Computed values

In₃Ga₃PSb₅ (space group Pmm2)
functional: TPSS
remark: doubtful: it includes the strain energy of another functional's geometry
energy of formation: 0.0 eV/atom

Y₄SbTe₃ (space group Cmmm)
functional: r2SCAN
energy of formation: -1.5 eV/atom

Mn₂Fe₃Pt₂Ni₃ (space group P4/mmm)
functional: PBEsol
remark: doubtful
energy of formation: -0.1 eV/atom

ordered Ba₀.₅Sr₀.₅LaNO (space group R3m), R3m atomic arrangement with 10% mixed pairs
functional: BEEF-vdW
remark: doubtful: it includes the strain energy of another functional's geometry
energy of formation: -2.0 eV/atom

TiAg3 (space group Fm-3m)
functional: LDA
energy of formation: 0.0 eV/atom

Ti₃Sb (space group Cmcm)
functional: BEEF-vdW
remark: doubtful: it includes the strain energy of another functional's geometry
energy of formation: -0.3 eV/atom

BaNd2O4 (space group Cmcm)
functional: PBEsol
energy of formation: -3.2 eV/atom

Ni₁₂AlBi₃ (space group P4/mmm)
functional: vdW-DF-C09
remark: doubtful: it includes the strain energy of another functional's geometry
energy of formation: 0.1 eV/atom

Ta₄CuAgGa₂ (space group Pm)
functional: PBEsol
energy of formation: 0.0 eV/atom

RbCuCrTe₂ (space group I4̄m2)
functional: LDA
remark: doubtful: it includes the strain energy of another functional's geometry
energy of formation: -0.2 eV/atom

TlNiInF6 (space group P312)
functional: TPSS
remark: doubtful: it includes the strain energy of another functional's geometry
energy of formation: -2.1 eV/atom

Ag₂ZnBr₂I₂ (space group P1)
functional: HSE06
energy of formation: -0.7 eV/atom

NaPbLaBr₆ (space group P3)
functional: PBEsol
energy of formation: -1.7 eV/atom

Sc5RhAu4 (space group P4/mmm)
functional: r2SCAN
energy of formation: -0.9 eV/atom

In₃PAsSb (space group Pm)
functional: vdW-DF-C09
remark: doubtful: it includes the strain energy of another functional's geometry
energy of formation: -0.1 eV/atom

LaPd₄Al₂ (space group I4/mmm)
functional: BEEF-vdW
energy of formation: -0.8 eV/atom